First-principles data

O<sub>5</sub>RuW (P4/nmm, No. 129) was studied in MACE-MPA-0 (machine-learned potential) (remark: doubtful: it relaxed to a cell whose proportions differ from the given one's by over 8%), where its bulk modulus equals 88 GPa. Within r2SCAN, rock-salt TiN (Fm-3m) is found to have a bulk modulus of 297 GPa. Measurements on it find a bulk modulus of 292 GPa. N<sub>2</sub>OTi<sub>2</sub> (Cmc2<sub>1</sub>, No. 36) was studied in PBEsol, where its bulk modulus equals 104 GPa. Within PBEsol, C<sub>2</sub>Mo<sub>3</sub>N<sub>4</sub>Nb<sub>3</sub> (P-3m1, No. 164) is found to have a bulk modulus of 337 GPa. Within MACE-MPA-0 (machine-learned potential), MoNbTa (P3m1, No. 156) is found to have a bulk modulus of 233 GPa. In experiments on MoNbTa (bcc, Im-3m), the bulk modulus is 174 GPa (polycrystal, as laser-clad deposit, some gas porosity). Si<sub>4</sub>TaTi<sub>2</sub>Zr (Pm, No. 6) was studied in MACE-MPA-0 (machine-learned potential), where its bulk modulus equals 155 GPa. Within MEAM (force field), Co5Pd3 (P-6m2) is found to have a bulk modulus of 208 GPa. Within PBE, RuAl2 (Fddd) is found to have a bulk modulus of 168 GPa. GeIrNi (P4/nmm, No. 129) was studied in SevenNet-l3i5 (machine-learned potential), where its bulk modulus equals 255 GPa. Within r2SCAN, O<sub>3</sub>PbSn (Pm-3m, No. 221) (P = 20 GPa) is found to have a bulk modulus of 259 GPa. Within MACE-MPA-0 (machine-learned potential), MgLi (Pm-3m) (on the lattice of MgAg) is found to have a bulk modulus of 31 GPa. Within PBEsol, CHfNNb (P4/mmm, No. 123) is found to have a bulk modulus of 297 GPa. B3AlP2As2 (R3m) was studied in PET-OMat-S (machine-learned potential), where its bulk modulus equals 107 GPa. CaF<sub>3</sub>Hg (R3c, No. 161) was studied in PET-MAD-S 1.6 (machine-learned potential), where its bulk modulus equals 57 GPa. Gd2TiN3 (Immm) was studied in SevenNet-0 (machine-learned potential), where its bulk modulus equals 161 GPa. Ga<sub>2</sub>PSb (P-4m2, No. 115) was studied in PET-OMat-S (machine-learned potential), where its bulk modulus equals 56 GPa. Within SevenNet-l3i5 (machine-learned potential), CNdNi<sub>3</sub> (Pm-3m, No. 221) is found to have a bulk modulus of 135 GPa. N<sub>5</sub>Nb<sub>4</sub>Ta (Amm2, No. 38) was studied in MACE-MPA-0 (machine-learned potential), where its bulk modulus equals 406 GPa. Y2AlN3 (P-3m1) was studied in PET-OMat-S (machine-learned potential), where its bulk modulus equals 170 GPa. AgEuO<sub>2</sub> (R-3m, No. 166) was studied in SevenNet-l3i5 (machine-learned potential), where its bulk modulus equals 91 GPa. B1 CGe was studied in PET-MAD-S 1.6 (machine-learned potential), where its bulk modulus equals 148 GPa. Ce4AuCdCu2 (Pmmm) was studied in PET-OMat-S (machine-learned potential), where its bulk modulus equals 65 GPa. Cd<sub>3</sub>Mo (Pm-3m, No. 221) was studied in PBE, where its bulk modulus equals 103 GPa. Within MACE-MPA-0 (machine-learned potential), O<sub>2</sub>PrSTi (P4/mmm, No. 123) (remark: not the ground state) is found to have a bulk modulus of 143 GPa.